HSE06-D3(BJ)//r2SCAN+rVV10 predicts that the reaction Si2H6(g) → SiH3* + SiH3* (dissociative adsorption) at the two atoms of one dimer (bare Si and bare Si) on (001)-(2×1) surface of Si₀.₅Ge₀.₅, hydrogen-terminated away from the reaction site (2.46 nm² cell) (remark: r2SCAN+rVV10 missed its lab check on barriers; one random arrangement of the alloy) has an activation barrier (from the adsorbed state) of 0.39 eV, a transition-state energy (relative to the separated reactants) of -0.23 eV, a reverse barrier of 2.59 eV and an overall barrier (largest rise from any state to a later one) of 0.39 eV. ωB97X-D3(BJ) predicts that gaseous CoO(OH)2 (name: dihydroxooxocobalt) has a shortest Co-O distance (center to ligand) of 1.577 Å, a longest Co-O distance (center to ligand) of 1.731 Å, a smallest O-Co-O angle of 107 degrees and a largest O-Co-O angle of 145 degrees. PBE0-D3(BJ)//ωB97X-D3(BJ) predicts that the gas-phase ion-pair formation e⁻ + PO2(OH) → PO(OH)⁺ + O⁻ + e⁻ (remark: not checked against measurements) has a thermochemical threshold energy at 0 K of 14.35 eV. RPBE predicts that Cu self-diffusion along the Σ3 (112)[1-10] symmetric tilt grain boundary in fcc Cu (remark: the same calculation in r2SCAN missed its lab check) has a formation energy of the Cu vacancy of 0.69 eV and a formation energy of the Cu self-interstitial of 1.12 eV. ωB97M-V//PBE0-D3(BJ) gives the gas-phase reaction ScCp2(hmds) → ScCp2 + hmds (hmds: bis(trimethylsilyl)amido) (remark: not checked against measurements) a bond dissociation enthalpy at 298 K of 413.1 kJ/mol, a Gibbs energy of reaction at 298 K and 1 bar of 340 kJ/mol, a Gibbs energy of reaction at 500 K and 1 bar of 291 kJ/mol and a Gibbs energy of reaction at 700 K and 1 bar of 243 kJ/mol. r2SCAN+rVV10 predicts that the reaction N2H4(g) → N2H3* + H* (dissociative adsorption; N2H3 goes to the Ga rest atom and H to the Ga adatom) at an adatom and the nearest rest atom (bare Ga and bare Ga) on GaN(0001)-(2×2)-Ga_ad, clean surface (1.05 nm² cell) (remark: this method missed its lab check on barriers) has an activation barrier (from the adsorbed state) of 1.12 eV, a transition-state energy (relative to the separated reactants) of -0.78 eV and a reverse barrier of 0.61 eV. ωB97M(2) with measured sublimation enthalpies and rev-vdW-DF2's formation energy of the solid predicts that the reaction NbH3Cp2(g) + 2 SiH4(g) → NbSi2(s) + 5 C2H2(g) + 11/2 H2(g) (remark: the same calculation in ωB97M-V missed its lab check) has a reaction enthalpy at 298 K of 8.57 eV. LAK on r2SCAN geometries gives an O atom (bonded to 2 In and 1 Ga; 3.62 Å from the defect) at interstitial H (charge -1; as H on metal; nearest metals Zn at 1.8 Å, In at 1.8 Å, In at 2.8 Å, Ga at 2.9 Å and In at 3.0 Å) in amorphous 4:1:1 indium-gallium-zinc oxide (remark: such values missed their lab check; a learned potential made the glass; usually not the lowest form at this charge) a quadrupole coupling C_Q of ¹⁷O of 4.66 MHz. r2SCAN+rVV10 predicts that Sn-doped polar orthorhombic Hf₀.₅Zr₀.₅O₂ (Pca2₁) with Sn on 12.5% of cation sites (stress-free, one quasi-random Hf14Zr14Sn4O64 cell) has a mean Bader charge of Sn of 2.60 e, a mean Bader charge of Hf of 2.73 e, a mean Bader charge of Zr of 2.69 e and a mean Bader charge of O of -1.35 e. r2SCAN+rVV10 gives the band of the Si-Si stretch of SiH bonded to two Cl and Si (mixed with the motion of the slab's own bonds; symmetric Si-Cl stretch of Cl bonded to Si; one mode per cell) at the reacting site after the step SiH2Cl2(g) → SiHCl2* + H* (at two neighbouring top atoms (bare Si and bare Si)) on otherwise hydrogen-terminated Si(111) surface (1.2 nm² cell) (remark: not checked against measurements; this method's intensities are noisy on Si and Ge, and weak ones by twofold or more; the product may have lower forms; less sure, as it couples to atoms that were held) an infrared intensity (per cell, field normal to the surface) of 2.0 km/mol. transition-state theory with Eckart tunneling on PBE0-D3(BJ)//ωB97X-D3(BJ) predicts that the gas-phase reaction Hf(N(CH3)2)3Cp + HOSiH2OSiH2OH → Hf(OSiH2OSiH2OH)(N(CH3)2)3 + CpH (second reactant: a molecular model of a pair of neighbouring silanols; surface modeled: silica) (remark: not checked against measurements; a proton relay through the neighboring OH wasn't searched, and can be far lower; another of the model's groups binds in the highest saddle, which may lie too low) has a log10 of the rate constant in cm³ molecule⁻¹ s⁻¹ (100 °C, high-pressure limit) of -19.0, a log10 of the rate constant in cm³ molecule⁻¹ s⁻¹ (200 °C, high-pressure limit) of -18.7, a log10 of the rate constant in cm³ molecule⁻¹ s⁻¹ (300 °C, high-pressure limit) of -18.4 and a log10 of the rate constant in cm³ molecule⁻¹ s⁻¹ (400 °C, high-pressure limit) of -18.2. ωB97M-V//ωB97X-D3(BJ) gives the gas-phase dissociative electron attachment e⁻ + CFClBr2 → CClBr2 + F⁻ (remark: not checked against measurements) a thermochemical threshold energy at 0 K of 1.17 eV. PBE0-D3(BJ) gives the gas-phase reaction Mo(NtBu)2(OH)2 → Mo(NtBu)2(OH) + OH (remark: not checked against measurements) a bond dissociation enthalpy at 298 K of 420.0 kJ/mol and a reaction entropy at 298 K and 1 bar of 174 J/(mol K). rev-vdW-DF2 predicts that an ordered monolayer of the alcohol C12H26O (R-OH → RO* + ½ H2, R = dodecyl) on Mo(110) (clean surface) (remark: this kind of calculation missed its lab check) has a packing density with the lowest energy per molecule (out of 3.58, 4.09 and 4.77) of 3.58 molecules/nm². PBEsol on r2SCAN geometries gives an extra Mo atom in amorphous Nb2O5 (charge +1, Fermi level at mid-gap, mean over cells' lowest sites) (remark: not checked against measurements; a learned potential made the glass) a solution energy (against bulk Mo) of -0.56 eV and a solution energy (against a free Mo atom) of -7.67 eV. r2SCAN+rVV10 predicts that acetylacetone (enol) adsorbed on hydroxylated wurtzite ZnO(10-10), with 3.0 terminal OH, 3.0 bridging OH and 3.0 H2O per nm² (coverage 0.75 per nm², intact) (remark: not checked against measurements; at best metastable, as a reacted form is lower in r2SCAN+rVV10) has an adsorption energy (negative if bound) of -0.73 eV. DFT-r2SCAN gives substitutional F at the O site in orthorhombic Hf₀.₅Zr₀.₅O₂ between TiN(111) electrodes with an excess of 5.6 O per nm² (3.8 Å from the electrode's outer plane at interface 1, in the orthorhombic Hf0.5Zr0.5O2, at a site bonded to 2 Hf + 1 Zr, 6.3×10¹³ per cm²) (remark: one site in one model) a number of Bader electrons that the electrode gains from the defect of 0.31, a Bader charge of the F atom of -0.81 e and a length of the F atom's shortest bond, to Hf of 2.08 Å. harmonic transition-state theory on RPBE//rev-vdW-DF2 gives the reaction Hhfac* → hfac* + H* on Al-terminated θ-CuAl2(001) (Hhfac: hexafluoroacetylacetone (enol), hfac: hexafluoroacetylacetonate) (remark: the surface itself rearranges) a log10 of the backward rate constant in s⁻¹ (300 °C, per site at unit coverages) of 2.2. HSE06//r2SCAN+rVV10 gives the reaction N(surface) + 3/2 F2(g) → 3 F(surface) + 1/2 N2(g) on rearranged form of amorphous Si3N4 with F and NH, after replacing 5.2 N per nm² by 3 F each (1.16 nm² cell) (remark: not checked against measurements; a rebuilt layer, which a real surface needn't reach; its edge-sharing tetrahedra may be unusually reactive; one patch of a glass that a learned potential made) a mean reaction energy (from zero up to this coverage) of -10.70 eV. DFT-HSE06 gives an O vacancy near the interface of Al2O3 on As-terminated In0.5Ga0.5As(001) (1.0 Å into the amorphous Al2O3 from interface 1, the upper As-terminated (001) face of In0.5Ga0.5As against Al2O3, at a site bonded to 3 Al) (remark: one site in one model; shallow levels aren't counted; includes a wider rearrangement of the stack) a stable charge across the gap of In0.5Ga0.5As of 0.00 e. r2SCAN on r2SCAN+rVV10 geometries predicts that intact adsorbed AlCl3 on OH-terminated MgO(111) with a bridging OH density of 13.1 nm⁻² (coverage 1.09 per nm²) has a shift of the vacuum level by the adsorbate (relative to the adsorbate-free surface) of 3.92 eV. scalar-relativistic ωB97M-V gives an isolated pair of neutral Si and Mo atoms (lowest electronic state found, relative to the separate atoms) (remark: not checked against measurements) an interaction energy (1.1 Å apart) of 66.42 eV, an interaction energy (1.2 Å apart) of 42.04 eV, an interaction energy (1.3 Å apart) of 26.14 eV, an interaction energy (1.4 Å apart) of 15.86 eV, an interaction energy (1.5 Å apart) of 9.163 eV and an interaction energy (1.6 Å apart) of 4.778 eV. ωB97X-D3(BJ) predicts that the transition state of the gas-phase reaction HN(CH3)2 + Si(NH2)(OSiH3)3 → NH3 + Si(OSiH3)3(N(CH3)2) (singlet path; second reactant: a molecular model of an amino group on oxide; surface modeled: silicon oxynitride) has a H-N distance (breaking bond) of 1.27 Å, a H-N Mayer bond order (breaking bond) of 0.45, a Si-N distance (breaking bond) of 1.93 Å, a Si-N Mayer bond order (breaking bond) of 0.94, a H-N distance (forming bond) of 1.32 Å and a H-N Mayer bond order (forming bond) of 0.45. r2SCAN-D4//ωB97X-D3(BJ) gives the gas-phase DI channel e⁻ + CF₃CH₂CF₃ → 2e⁻ + CF₃CH₂CF₂⁺ + F (parent molecule: 1,1,1,3,3,3-hexafluoropropane) a thermochemical threshold energy at 0 K of 13.52 eV. DFT-HSE06 predicts that P_Se in a puckered GeSe single layer without substrate (remark: such sites, shapes and spins missed their lab check) has a net spin moment (charge -1) of 0.0 μB, a distance from the P atom to its nearest neighbour, Ge (charge -1) of 2.38 Å and a Bader charge of the P atom (charge -1) of -0.89 e. transition-state theory on rev-vdW-DF2//r2SCAN+rVV10 gives the reaction [S]* + Mo(CO)6 → [S]Mo(CO)5* + CO at a full inhibitor layer of benzenethiol (bound by PhSH → C6H5* + S* + ½ H2; 2.0 per nm²) on bare W(110) (1.48 nm² cell, gas at 10 Pa) (remark: not checked against measurements; from a constrained structure, not a true saddle; with estimated vibrations) a Arrhenius activation energy of the reaction from the adsorbed state (250 °C) of 0.25 eV, a log10 of the rate constant of the reaction from the adsorbed state in s⁻¹ (250 °C) of 10.7, a log10 of the reverse rate constant in s⁻¹ (250 °C) of 3.4 and a log10 of the reaction probability per collision (250 °C) of -6.0. r2SCAN with semicore states predicts that an O atom (bonded to 1 Ga and 2 Zn at 1.83 to 1.97 Å) in amorphous GaZnO_x (Ga/Zn = 1/1) (defect-free, quenched sample 2) (remark: such values missed their lab check; a learned potential made the glass) has a quadrupole coupling C_Q of ¹⁷O of 4.43 MHz. r2SCAN ΔSCF on r2SCAN+rVV10 geometries gives an O atom (in C9H17N2O3Zr; bonded to 2 O) of the adsorbed product of the step O-Zr(C5H5)(NMe2)2* + O3 → O-Zr(C5H5)(NMe2)(NMeCH2-OOOH)* (earlier: ZrCp(NMe2)3 binds at O-H and loses NMe2 as HNMe2) on α-cristobalite SiO₂(101) slab with single (Q3) silanols at a coverage of 4.9 nm⁻² (coverage 0.61 per nm²) (remark: not checked against measurements; the product may have lower forms) an initial-state part of the O 1s shift (relative to O bonded to 2 O in gaseous O3) of -4.48 eV. RPBE on r2SCAN geometries predicts that Si migration by the vacancy mechanism in Nb2N in P-31m (on Nb's site, paired with a vacancy of Nb, rich limits set by the pure elements or spontaneous vacancies, ignoring other compounds) (remark: the same calculation in r2SCAN missed its lab check; diffusion in real samples may be far faster) has an activation energy of diffusion with equilibrium vacancies (Nb-rich) of 4.83 eV and an activation energy of diffusion with equilibrium vacancies (N-rich) of 3.61 eV. RPBE//PBE0-D3(BJ) predicts that the gas-phase reaction Al(N(CH3)2)Br2 → AlBr2 + N(CH3)2 (remark: not checked against measurements) has a reaction enthalpy at 298 K of 313.4 kJ/mol. DFT-r2SCAN gives 4H-SiC (P63mc) with Te on 2.08% of the C sites (1.0×10²¹ cm⁻³) (periodic array of neutral dopants, site beside 4 Si (hexagonal), at the undoped r2SCAN lattice, second-lowest competing form, site symmetry 3m) (remark: not checked against measurements) an energy relative to the preferred form with site symmetry m of 0.24 eV, a mean nearest-neighbor distance of Te of 2.377 Å, a shortest nearest-neighbor distance of Te of 2.360 Å, a longest nearest-neighbor distance of Te of 2.383 Å and a displacement of Te from the lattice site of 0.05 Å. B2GP-PLYP-D3(BJ)//ωB97X-D3(BJ) predicts that the gas-phase dissociative ionization e⁻ + Ta(allyl)Cl4 → Ta(allyl)Cl3 + Cl⁺ + 2 e⁻ (remark: not checked against measurements) has a thermochemical threshold energy at 0 K of 16.31 eV.